formula & case & method & remark & ⁶⁹Ga isotropic HFC constant [MHz] & ⁶⁹Ga hyperfine tensor principal component with the smallest absolute value [MHz] & principal ⁶⁹Ga hyperfine coupling constant of intermediate magnitude [MHz] & largest-magnitude principal value of the ⁶⁹Ga hyperfine tensor [MHz] \\
\hline
amorphous multicomponent oxide with In, Ga and Zn cations in a mole ratio of 1:3:6 & Ga atom (neighbours O at 1.85, 1.91 and 1.92 Å; nearest metal Ga at 3.11 Å; 1.71 Å from the defect) with the most spin in its sphere at an O vacancy (charge +1; the missing O was bonded to 1 In, 2 Ga and 1 Zn; nearest metals Ga at 1.7 Å, Zn at 2.2 Å, In at 2.6 Å, Ga at 2.8 Å and Ga at 3.1 Å) & r2SCAN & not checked against measurements; a learned potential made the glass; this method's Ga and In couplings were 30 to 70% too small in two measured radicals; the isotropic part lacks core polarization; this form is never the stable one in HSE06 & 2292 & 2231 & 2234 & 2412 \\
amorphous multicomponent oxide with In, Ga and Zn cations in a mole ratio of 1:3:2 & Ga atom (neighbours O at 1.82, 1.85, 1.86 and 1.91 Å; nearest metal Zn at 3.13 Å; 4.74 Å from the defect) at an O vacancy holding one H (charge 0; as H on metal; the missing O was bonded to 2 In and 1 Ga; nearest metals In at 1.7 Å, In at 2.0 Å, Ga at 2.2 Å, Zn at 3.4 Å and Zn at 3.5 Å) & HSE06 on r2SCAN geometries & not checked against measurements; a learned potential made the glass; this method's Ga and In couplings were 30 to 70% too small in two measured radicals; the isotropic part lacks core polarization; this form is never the stable one in HSE06 & 46.0 & 44.2 & 44.5 & 49.3 \\